Simulation summary

Calculations on the Cu(111) (A1)/Ru(0001) (A3) heterojunction (most stable of 3 small samples, stacked bottom to top, 13:12 surface unit cells, max. strain 1.4%, 16° twist between close-packed directions, the two interfacial planes randomly intermixed (~25% of atoms exchanged)) with r2SCAN meta-GGA (remark: the mixing is imposed, and needn't be stable) yield a shortest Cu-Ru distance (between the lower Cu and the upper Ru) of 2.47 Å.